| Compound | Symmetry | Case | Method | Remark | Result | experiment |
|---|---|---|---|---|---|---|
| NiB | Cmcm, no. 63 | - | PBEsol | - | lattice constant a 2.892 Å; lattice constant b 7.304 Å; lattice constant c 2.9688 Å | a = 2.93 Å (oC8, on the paper's own axes) |
| Hf3As2 | Pnma, no. 62 | setting with b shortest and a longest | r2SCAN | - | lattice constant a 10.499 Å; lattice constant b 3.669 Å; lattice constant c 10.052 Å | - |
| AlN | P6_3mc, no. 186 | hexagonal wurtzite | r2SCAN | - | lattice constant a 3.105 Å; lattice constant c 4.975 Å | - |
| Zn-doped wurtzite BeO with Zn on 50% of cation sites | - | unstressed, disorder represented by a single Be24Zn24O48 quasirandom cell | r2SCAN | not checked against measurements | lattice constant a 2.975 Å; lattice constant c 4.768 Å | - |
| layered hexagonal GaN alloyed with Y (8.33% of the cation sublattice), flat layers imposed | - | on a wurtzite-phase (0001) template at -2% epitaxial strain, single quasirandom Ga44Y4N48 supercell | r2SCAN | not checked against measurements | lattice constant a 3.174 Å; lattice constant c 5.683 Å | - |
| rock salt Ga0.75Sc0.25N with compensating vacancies on 2.08% of the cation sites and compensating vacancies on 2.08% of the N sites | - | unstressed, disorder represented by a single Ga35Sc12N47 quasirandom cell | PBEsol | - | lattice constant a 4.299 Å | - |
| cubic rocksalt (B1) Al0.75Sc0.25N with 25% gallium substitution on the cation sublattice | - | unstressed, disorder represented by a single Al24Sc12Ga12N48 quasirandom cell | PBEsol | - | lattice constant a 4.213 Å | - |
| Pca2₁ HfO2 with Al on 3.12% and Ta on 3.12% of the cation sites | - | unstressed, disorder represented by a single Hf30AlTaO64 quasirandom cell | r2SCAN | not checked against measurements | lattice constant a 5.248 Å; lattice constant b 5.012 Å; lattice constant c 5.048 Å | - |
| Sc-doped rutile TiO2 with 2 Sc replacing Ti and 1 O vacancy per 12 formula units | - | most stable configuration found, fully relaxed, Pm symmetry, ideal rutile axes, a ≤ b | LDA | not checked against measurements; the rutile cell can't hold a distortion that may lower it | lattice constant a 4.577 Å; lattice constant b 4.577 Å; lattice constant c 2.993 Å; volume per formula unit 31.33 Å³; largest deviation of a cell angle from 90° 2.2 degrees | - |
| Sn-doped wurtzite Zn0.67Mg0.33O with Sn on 4.17% of cation sites and charge-compensating vacancies on 4.17% of cation sites | - | unstressed, disorder represented by a single Zn28Mg16Sn2O48 quasirandom cell | LDA | not checked against measurements | lattice constant a 3.256 Å; lattice constant c 4.956 Å | - |
| rutile-structured TiO2 with Ti-site co-substitution of 1 Be and 2 Sb per 8-f.u. supercell | - | lowest-energy configuration found, relaxed to zero stress, space group P1, parent rutile axes with a ≤ b | PBEsol | not checked against measurements; the rutile cell is partly reconstructed | lattice constant a 4.611 Å; lattice constant b 4.720 Å; lattice constant c 2.957 Å; volume per formula unit 32.18 Å³; largest deviation of a cell angle from 90° 0.4 degrees | - |
| La-substituted Al0.67Sc0.33N in the zinc blende structure, with a La cation site fraction of 16.7% | - | unstressed, disorder represented by a single Al24Sc16La8N48 quasirandom cell | r2SCAN | not checked against measurements | lattice constant a 4.724 Å | - |
| polar orthorhombic (Pca21) HfO2 with Mg on 3.12% of the cation sites and compensating vacancies on 1.56% of the O sites | - | (111)-oriented film at -3% biaxial strain, single Hf31MgO63 special quasirandom structure | LDA | not checked against measurements | lattice constant a 5.109 Å; lattice constant b 4.933 Å; lattice constant c 4.962 Å | - |
| Ruddlesden-Popper Ca2TiO4 | - | (001) film at +2% biaxial strain, space group P42/ncm, the ideal Ruddlesden-Popper cell's axes a ≤ b | r2SCAN+rVV10 | not checked against measurements | lattice constant a 3.878 Å; lattice constant b 3.878 Å; lattice constant c 11.538 Å; volume per formula unit 86.76 Å³; mean bond angle at the anions that join octahedra 169.8 degrees | - |
| rutile TiO2 with 6 Zr for Ti in 8 formula units | - | one quasi-random cell, stress-free, space group Cm, the ideal rutile cell's axes a ≤ b | r2SCAN+rVV10 | not checked against measurements | lattice constant a 4.799 Å; lattice constant b 4.799 Å; lattice constant c 3.181 Å; volume per formula unit 36.63 Å³; largest deviation of a cell angle from 90° 0.4 degrees | - |
| layered hexagonal GaN alloyed with Lu (8.33% of the cation sublattice), flat layers imposed | - | on a wurtzite-phase (0001) template at +2% epitaxial strain, single quasirandom Ga44Lu4N48 supercell | PBEsol | not checked against measurements | lattice constant a 3.290 Å; lattice constant c 4.867 Å | - |